Simulation summary

Task: estimate the r²SCAN+rVV10 result for the (110) facet of Bi₈Pt₃Rh (P2/m).
Answer: vacuum work function 4.55 eV

Q: What does DFT (r2SCAN) give for the (114) facet of Ag₂Au₃Zn₃ (Immm)?
A: The vacuum work function is 4.70 eV.

Task: estimate the DFT (r2SCAN) result for the (210) facet of MgTh (Pm3̄m).
Answer: vacuum work function 3.37 eV

Task: estimate the DFT (r2SCAN) result for the (011) surface of Ti4ON (P2/m).
Answer: vacuum work function 3.06 eV

Q: What does r²SCAN+rVV10 give for the (101̄2) facet of Cu₂NaTe₂ (P3̄m1)?
A: The vacuum work function is 5.10 eV.

Q: What does DFT (r2SCAN) give for the (101̄3) facet of InPd₂Y (P6₃/mmc)?
A: The vacuum work function is 3.73 eV.

Task: estimate the DFT (r2SCAN) result for the (100) surface of Ti4Ge3Si (P21/m).
Answer: vacuum work function 4.03 eV

Task: estimate the DFT (r2SCAN) result for the (101) facet of Li₃N₄Ni₄Sr₃ (Immm).
Answer: vacuum work function 2.62 eV

Q: What does DFT (r2SCAN) give for the (001) facet of Mo₂NbW₃ (Imma)?
A: The vacuum work function is 4.62 eV.

Task: estimate the r²SCAN+rVV10 result for the (101̄) facet of O₄TaZr (P2₁/c).
Answer: vacuum work function 4.31 eV

Q: What does DFT (r2SCAN) give for the (112̄6) facet of Co₉ThZr₂ (R3̄m)?
A: The vacuum work function is 3.76 eV.

Q: What does r²SCAN+rVV10 give for the (100) facet of GeMn₂Pt₅ (Pbam)?
A: The vacuum work function is 4.71 eV.

Task: estimate the DFT (r2SCAN) result for the (101̄0) facet of La₅Pb₃Zn (P6₃/mcm).
Answer: vacuum work function 3.60 eV

Q: What does DFT (r2SCAN) give for the (111) surface of Sc6Ni2Cd (Immm) (no spin)?
A: The vacuum work function is 3.63 eV.

Task: estimate the DFT (r2SCAN) result for the (110) surface of Hf3TaRu4 (P4/mmm).
Answer: vacuum work function 4.47 eV

Q: What does DFT (r2SCAN) give for the (0001) facet of Ho₃N₂ (P3̄m1)?
A: The vacuum work function is 4.15 eV.